According to DFT-r2SCAN, Zn(HSO4)2 in P21/c, no. 14 has a computed band gap of 5.77 eV.
According to DFT-PBEsol, ThGe2 in Cmmm has a resistivity at 300 K of a square wire 8 nm wide of 48.0 μΩ cm.
At the r2SCAN+rVV10 level, anti-Ruddlesden-Popper Ca4Sb2O in I4/mmm, no. 139 shows a mean electron mass of 0.26 m_e.
According to DFT-r2SCAN, IrBeSi in F-43m, no. 216 has a density of 9.16 g/cm³, a cohesive energy of 5.61 eV/atom and a states at Fermi level of 0.372 per eV per atom.
At the r2SCAN+rVV10 level, CsInSeCl2 in Pnma shows a volume of 32.4 Å³/atom.
At the G0W0 with the Bethe-Salpeter equation (from r2SCAN) level, KSnTaS5 in P1, no. 1 shows a computed optical gap by G0W0 and the Bethe-Salpeter equation of 2.19 eV, an energy of the lowest direct exciton by G0W0 and the Bethe-Salpeter equation of 2.22 eV and a computed binding energy of the exciton that the optical gap counts of 0.41 eV.
At the DFT-r2SCAN level, RhPS in Pca21, no. 29 shows a static permittivity of 18.0.
According to DFT-r2SCAN, La4O4SeS in P-3m1, no. 164 (remark: without LO-TO splitting) has a top optical phonon of 523 cm-1.